First-principles data

| compound | symmetry | system | theory | remark | result |
|---|---|---|---|---|---|
| CuAu (010) surface | C2/m, no. 12 | film 13.7 angstroms in thickness | PBE+D3(BJ) | - | density of states within about 0.2 eV of the Fermi level 0.352 states/eV per atom |
| ZnAl2 (10-10) surface | P-3m1, no. 164 | film 14.5 angstroms in thickness | PW91 | - | density of states within about 0.2 eV of the Fermi level 0.336 states/eV per atom |
| B2 CaCd (110) surface | Pm-3m, no. 221 | film 10.7 angstroms in thickness | GGA-PBEsol | doubtful | density of states within about 0.2 eV of the Fermi level 0.784 states/eV per atom |
| TiS2 | P-3m1 | - | LDA (VWN) | doubtful | density of states within about 0.2 eV of the Fermi level 0.206 states/eV per atom |
| PdNiSi2 | Pmn21 | - | GGA-PBEsol | - | density of states within about 0.2 eV of the Fermi level 0.249 states/eV per atom |
| PdPt3 (111) surface | Pm-3m, no. 221 | film 6.9 angstroms in thickness | LDA (VWN) | - | density of states within about 0.2 eV of the Fermi level 2.225 states/eV per atom |
| CaAlSi | - | (11-20)-oriented film, ~10 Å thick, indexed on the ordered crystal's axes | PBE+D4 | - | density of states within about 0.2 eV of the Fermi level 0.468 states/eV per atom |
| Zr2CN | P-3m1, no. 164 | - | GGA-PBE | - | density of states within about 0.2 eV of the Fermi level 0.336 states/eV per atom; mean Fermi velocity 4.876 10⁵ m/s |
| SnSb | I-4m2 | - | r²SCAN | - | density of states within about 0.2 eV of the Fermi level 0.485 states/eV per atom |
| NiAs-type VP (10-10) surface | - | film 8.0 angstroms in thickness | GGA-PBE | - | density of states within about 0.2 eV of the Fermi level 0.912 states/eV per atom |
| FeNi4 | Immm | (001) surface, 6.1 Å film | LDA | - | density of states within about 0.2 eV of the Fermi level 1.758 states/eV per atom; spin polarisation near the Fermi level -65.25 %; largest spin moment on one atom 2.429 μB |
| MoIr | R-3m | (10-10) surface, 5.5 Å film | GGA-PBEsol | - | density of states within about 0.2 eV of the Fermi level 1.117 states/eV per atom |
| GaAl | Aem2, no. 39 | - | GGA-PBE | - | density of states within about 0.2 eV of the Fermi level 0.169 states/eV per atom |
| ScHf3 | P63/mmc | (0001) surface, 10.1 Å film | rVV10 | - | density of states within about 0.2 eV of the Fermi level 1.308 states/eV per atom |
| α-WB (110) surface | I4_1/amd, no. 141 | film 5.6 angstroms in thickness | GGA-PBE | - | density of states within about 0.2 eV of the Fermi level 0.479 states/eV per atom |
| HfZr2Ni3Al3 (010) surface | Amm2, no. 38 | film 17.7 angstroms in thickness | GGA-PBE | - | density of states within about 0.2 eV of the Fermi level 0.591 states/eV per atom |